{"formula": "Tl2CaCuCl6", "sg": "P4/mmm", "xc": "r²SCAN+rVV10", "formation energy [eV/atom]": -1.5}
{"formula": "potassium selenocyanate", "sg": "P21/c", "xc": "r²SCAN+rVV10", "electron DOS mass m_de [m_0]": 0.84, "conduction band effective density of states N_c at 300 K [cm⁻³]": 1.9e+19, "splitting between the lowest and second-lowest conduction bands [eV]": 0.07, "valence-band hole effective mass [m_0]": 3.3, "m*_DOS,h [m_0]": 4.6, "effective density of states in the valence band at 300 K [cm⁻³]": 2.5e+20}
{"formula": "CaMgAgSn2", "sg": "I-4m2", "xc": "r²SCAN", "optical absorption per unit volume of a small spherical particle in water between 400 and 700 nm [μm²/μm³]": 13, "optical absorption per unit volume of a small spherical particle in water between 700 and 1350 nm [μm²/μm³]": 8.8}
{"formula": "Mg2TlIn", "sg": "R-3m", "xc": "r²SCAN", "reflectance at 450 nm [%]": 82, "reflectance at 550 nm [%]": 67, "reflectance at 633 nm [%]": 70, "reflectance at 650 nm [%]": 73}
{"formula": "La3Ni6Zn2", "sg": "Im-3m", "xc": "r²SCAN", "ε″ (interband, 3 eV)": 14, "ε″ (interband, 5 eV)": 8.1}
{"formula": "Zr3Ti3SiAs2", "sg": "P-62m", "xc": "r²SCAN", "reflectance at 450 nm [%]": 36, "reflectance at 550 nm [%]": 59, "reflectance at 633 nm [%]": 64, "reflectance at 650 nm [%]": 65}
{"formula": "La8Zn2Si", "sg": "C2/m", "xc": "r²SCAN", "reflectance at 450 nm [%]": 64, "reflectance at 550 nm [%]": 66, "reflectance at 633 nm [%]": 65, "reflectance at 650 nm [%]": 65}
{"formula": "C2H6N10", "sg": "P-1", "xc": "HSE06", "calculated direct band gap [eV]": 5.74, "calculated band-gap energy (incl. SOC) [eV]": 5.70}
{"formula": "C12H11N3O2", "sg": "P-1", "xc": "r²SCAN+rVV10", "average C Bader charge [e]": 0.26, "average H Bader charge [e]": 0.11, "average O Bader charge [e]": -1.02, "average N Bader charge [e]": -0.76}
{"formula": "C16H10ClN3O2Zn", "sg": "P21/m", "xc": "r²SCAN+rVV10", "E_above_hull [meV atom⁻¹]": 216, "E_coh [eV/atom]": 5.32, "theoretical density [g/cm^3]": 1.91}
{"formula": "RbTl2TaBr8", "sg": "P2/m", "xc": "r²SCAN+rVV10", "effective mass of electrons at an angle of 11° to the crystallographic c axis [m_0]": 1.4, "CB effective mass m_e* at 11° from the a* direction [m_0]": 2.0, "b-axis electron effective mass [m_0]": 7.0}
{"formula": "Ag5Zn6Al", "sg": "C2/m", "xc": "r²SCAN", "first-neighbor distance r(Ag–Ag) [angstrom]": 2.75, "Ag–Zn nearest-neighbor distance [angstrom]": 2.76, "Zn–Al nearest-neighbor distance [angstrom]": 2.76}
{"formula": "LaAg6F12", "sg": "R-3", "xc": "r²SCAN", "electric field gradient V_zz at Ag [×10²¹ V/m²]": 8.86, "asymmetry parameter of the electric field gradient at Ag": 0.11, "electric field gradient V_zz at La [×10²¹ V/m²]": 5.17, "asymmetry parameter of the electric field gradient at La": 0.00, "size of the La NMR quadrupolar coupling C_Q [MHz]": 25.7, "maximum lanthanum nuclear quadrupole resonance (NQR) frequency [MHz]": 5.52}
{"formula": "La2Cu3AgSn4", "sg": "P-4m2", "xc": "r²SCAN", "electric field gradient V_zz at La [×10²¹ V/m²]": 4.10, "asymmetry parameter of the electric field gradient at La": 0.05, "size of the La NMR quadrupolar coupling C_Q [MHz]": 20.4, "maximum lanthanum nuclear quadrupole resonance (NQR) frequency [MHz]": 4.38, "electric field gradient V_zz at Ag [×10²¹ V/m²]": -2.44, "asymmetry parameter of the electric field gradient at Ag": 0.00}
{"formula": "ordered NaBa0.5Ca0.5Cl3", "sg": "R3", "xc": "r²SCAN+rVV10", "m_e* [m_0]": 0.48}
{"formula": "Y2MgCrO6", "sg": "P-1", "xc": "r²SCAN+U", "modulus of elasticity in shear [GPa]": 79.1, "Young's modulus [GPa]": 205, "ν": 0.29, "theoretical density [g/cm^3]": 5.29, "hydrostatic bulk modulus [GPa]": 161, "A^U": 0.72}
{"formula": "Rb2Li2US4", "sg": "C2/m", "xc": "r²SCAN+rVV10", "electron DOS mass m_de [m_0]": 11, "conduction band effective density of states N_c at 300 K [cm⁻³]": 8.5e+20, "separation between the lowest conduction band and the next one of the same spin [eV]": 0.07, "m*_DOS,h [m_0]": 20, "effective density of states in the valence band at 300 K [cm⁻³]": 2.2e+21, "E(VB) − E(VB−1) in the spin channel of the valence-band maximum [eV]": 0.00}
{"formula": "FeVF6", "sg": "R-3", "xc": "r²SCAN+U", "E_above_hull [meV atom⁻¹]": 1, "theoretical density [g/cm^3]": 3.66}
{"formula": "Ca2AgAu4Ge3", "sg": "P-4m2", "xc": "r²SCAN", "ε″ (interband, 3 eV)": 11, "ε″ (interband, 5 eV)": 6.8}
{"formula": "Ag5CuCl8", "sg": "I-4", "xc": "r²SCAN+rVV10", "saturation magnetic polarisation J_s [T]": 0.064, "spin polarization at E_F [%]": -25}
{"formula": "HfNiZn", "sg": "P-62m", "xc": "r²SCAN", "average interband ε₂ between 800 and 2500 nm": 35}
{"formula": "Ti3Ta3B4", "sg": "Amm2", "xc": "r²SCAN", "saturation magnetic polarisation J_s [T]": 0.042, "spin polarization at E_F [%]": -10}
{"formula": "Rh4AuIn5", "sg": "P4/mmm", "xc": "HSE06", "calculated energy gap [eV]": 0.0}
{"formula": "FrBiPo2", "sg": "R-3m", "xc": "r²SCAN+rVV10", "energy separation between the two highest valence bands [eV]": 0.00}
{"formula": "K3Pb2TaS6", "sg": "C2/m", "xc": "r²SCAN+rVV10", "calculated direct gap E_g,dir with spin-orbit coupling included [eV]": 1.25}
{"formula": "La2Ni4CuB4", "sg": "C2/m", "xc": "r²SCAN", "g(E_F) [per eV per atom]": 0.46}
{"formula": "C7H11N3O", "sg": "P21/m", "xc": "r²SCAN+rVV10", "average volume of carbon atoms by Bader partitioning [Å3]": 9.2, "average volume of hydrogen atoms by Bader partitioning [Å3]": 5.7, "average volume of oxygen atoms by Bader partitioning [Å3]": 18.8, "average volume of nitrogen atoms by Bader partitioning [Å3]": 14.0}
{"formula": "BiGaTe", "sg": "Pm", "xc": "r²SCAN+rVV10", "b-axis electron effective mass [m_0]": 0.16, "CB effective mass m_e* at 2° from the a* direction [m_0]": 0.31, "effective mass of electrons at an angle of 2° to the crystallographic c axis [m_0]": 0.40}
{"formula": "Mg3Pt12Cu", "sg": "P4/mmm", "xc": "r²SCAN", "Pt 5d PDOS per atom integrated over occupied states": 9.1, "occupied Pt 5d band centre relative to E_F [eV]": -3.38, "Cu 3d PDOS per atom integrated over occupied states": 9.7, "occupied Cu 3d band centre relative to E_F [eV]": -2.42}
{"formula": "CsBiO2", "sg": "C2/c", "xc": "r²SCAN", "average Cs Bader charge [e]": 0.84, "average Bi Bader charge [e]": 1.69, "average O Bader charge [e]": -1.26}
{"formula": "V4Sn2CN", "sg": "P-3m1", "xc": "r²SCAN", "maximum integrated spin magnetization within an atomic sphere [μ_B]": 1.23}
{"formula": "YNiAuSi2", "sg": "I-4m2", "xc": "r²SCAN", "Y 4d PDOS per atom integrated over occupied states": 2.2, "occupied Y 4d band centre relative to E_F [eV]": -2.91, "Ni 3d PDOS per atom integrated over occupied states": 8.9, "occupied Ni 3d band centre relative to E_F [eV]": -1.86, "Au 5d PDOS per atom integrated over occupied states": 9.5, "occupied Au 5d band centre relative to E_F [eV]": -6.25}